DFT results

Q: What does HSE06 give for a (11-1)-oriented HgCu₂SiSe₃S surface (Cm) (terminated by half a plane of Hg over Se, from the bulk band edges)?
A: The electron affinity is 4.27 eV.

Task: estimate the r2SCAN result for a (001)-oriented CaSrN₂ surface (C2/m) (terminated by Ca over N).
Answer: empty surface states below conduction bottom 0.13 eV and tensile surface stress averaged over directions 0.6 N/m

Task: estimate the r2SCAN+rVV10 with HSE06 band edges result for a H interstitial defect (Hᵢ) in In₂AgAsS₂ (I-4m2) (in the growth that favours it most).
Answer: formation energy with Fermi level in mid gap 0.91 eV

Task: estimate the r2SCAN result for a (010)-oriented ZnTi₄N₂ surface (Cmcm) (terminated by 2 Ti over Ti and, on the other side, terminated by Ti over Zn).
Answer: mean surface energy 2.66 J/m² and mean tensile surface stress averaged over directions 1.2 N/m

Q: What does PBE0 give for the H–vacancy complex (Hᵢ–V_Hf) in hafnon (HfSiO₄) (remark: the host may rearrange around v_Hf–H_i(+2); the host may rearrange around v_Hf(+1))?
A: The binding energy (positive if they attract) (v_Hf(+1) + H_i(+1) → v_Hf–H_i(+2)) is 1.54 eV.

Task: estimate the HSE06 result for a Li atom occupying a Sr lattice site (Li_Sr) in ZnSr₂SbP (P2₁/m) (site 2e at 0.19 0.25 0.4).
Answer: transition level above valence band (0/-1) 0.01 eV and transition level below conduction band (0/-1) 0.98 eV

Task: estimate the r2SCAN with HSE06 band edges result for a Mg antisite on the Ba site (Mg_Ba) in MgBaO₂ (Cmcm) (in the growth that favours it most).
Answer: formation energy with Fermi level in mid gap 2.03 eV

Task: estimate the r2SCAN with HSE06 band edges result for a S antisite on the C site (S_C) in Al₂CS (P-4m2) (remark: further charges may be stable; Its formation energy is below zero at every Fermi level, so either the crystal takes up this defect in bulk, or a competing phase that would limit it isn't listed).
Answer: transition level above valence band (+2/+1) 1.04 eV, transition level below conduction band (+2/+1) 0.15 eV, transition level above valence band (+1/0) 1.15 eV and transition level below conduction band (+1/0) 0.04 eV

Q: What does r2SCAN give for the (010) surface of Y6PtSe5 (C2/m) (ending in Se over Se and 2 Y)?
A: The work function is 2.73 eV.

Task: estimate the HSE06 result for a Si monovacancy (V_Si) in TiSrSiO₅ (C2/c).
Answer: transition level above valence band (+4/+3) 1.26 eV, transition level below conduction band (+4/+3) 3.26 eV, transition level above valence band (+3/+2) 1.62 eV, transition level below conduction band (+3/+2) 2.90 eV, transition level above valence band (+2/+1) 1.88 eV and transition level below conduction band (+2/+1) 2.64 eV

Task: estimate the HSE06 result for the (010) surface of Zn2SiO4 (Pbca) (ending in O over Zn, from the bulk band edges).
Answer: ionization potential 8.91 eV

Task: estimate the r2SCAN with HSE06 band edges result for interstitial O (Oᵢ) in Pt₂PdMgO₆ (Cmmm).
Answer: unpaired electrons (charge +1) 1 and unpaired electrons (charge 0) 0.00

Task: estimate the r2SCAN with HSE06 band edges result for a H interstitial defect (Hᵢ) in VNaO₂F₂ (P2₁) (remark: further charges may be stable).
Answer: zero phonon line (hole capture at charge 0) 2.61 eV, relaxation energy (hole capture at charge 0) 1.07 eV, mean phonon energy (hole capture at charge 0) 75 meV, lower bound on the Huang Rhys factor (hole capture at charge 0) 14.3, classical barrier to nonradiative capture (hole capture at charge 0) 0.56 eV and emission peak if radiative (hole capture at charge 0) 1.54 eV

Q: What does r2SCAN+rVV10 with HSE06 band edges give for a Nb atom occupying a Sn lattice site (Nb_Sn) in 1T-SnS₂ (in the growth that favours it most)?
A: The formation energy with Fermi level at valence band top (charge +1) is -0.30 eV, the formation energy with Fermi level at valence band top (charge 0) is 1.07 eV, the formation energy with Fermi level at valence band top (charge -1) is 3.11 eV and the formation energy with Fermi level at valence band top (charge -3) is 8.17 eV.

Task: estimate the HSE06 result for a (100)-oriented FeSr₂O₃F surface (P4/nmm) (terminated by FeSr2O3F over FeSr2O3F, from the bulk band edges).
Answer: electron affinity 0.79 eV

Task: estimate the r2SCAN+rVV10 result for C₁₀H₁₂CoNO₇P (P-1).
Answer: exfoliation energy 40.1 meV/Å², exfoliation energy 18 meV/atom, layer ionisation energy 4.17 eV and layer electron affinity 2.98 eV